DFT results

With r²SCAN+rVV10, we obtain for a free-standing (112) slab of tetragonal (P42/nmc) Hf$_{0.5}$Zr$_{0.5}$O$_{2}$ with 7 cation layers (indices in the a, b, c = 3.6, 3.6, 5.2 Å setting, Hf/Zr alternating plane by plane, adsorbate-free) (remark: not checked against measurements; it may have no barrier to the lower form; only metastable) a mean cation Bader charge Q$_{B}$ in cation layer 1 from the higher-vacuum-level side of 2.59 e, a mean cation Bader charge Q$_{B}$ in cation layer 2 from the higher-vacuum-level side of 2.64 e, a mean cation Bader charge Q$_{B}$ in cation layer 3 from the higher-vacuum-level side of 2.67 e, a mean cation Bader charge Q$_{B}$ in cation layer 4 from the higher-vacuum-level side of 2.67 e, a mean cation Bader charge Q$_{B}$ in cation layer 5 from the higher-vacuum-level side of 2.67 e and a mean cation Bader charge Q$_{B}$ in cation layer 6 from the higher-vacuum-level side of 2.64 e.